First-principles data

Within DFT-PBEsol, a (100) slab of GaAl2P3 (Imm2) (3.9 Å film) is found to have an E_vac − E_VBM of 5.9 eV.
A (110) slab of ordered PbS0.5Se0.5 (P4/mmm) (9.0 Å film) was studied in MS2, where its E_vac − E_VBM equals 4.5 eV.